## Mg3CdZn4S8 [P3m1]
r2SCAN meta-GGA results
average electron effective mass: 0.23 m0

## BaAl₂O₄ [P6₃22], uniaxial [0001] strain of +3%, laterally clamped
rigid-ion Morse (force field) results
E_strained − E_unstrained: 7.741 meV per atom
uniaxial stress σ (positive in tension): 5.493 GPa